Simulation summary

| compound | symmetry | theory | energy separation between the two highest valence bands [eV] |
|---|---|---|---|
| Ba3 Br2 Se2 | C2/m, monoclinic | r2SCAN+rVV10 | 0.00 |
| Bi1 K1 P2 S6 | P21, monoclinic | r²SCAN | 0.05 |
| lutetium zirconium oxide (Lu4Zr3O12) | P-1, triclinic | r²SCAN | 0.00 |
| barium zirconium oxide (BaZr2O5) | C2/m, monoclinic | r²SCAN | 0.31 |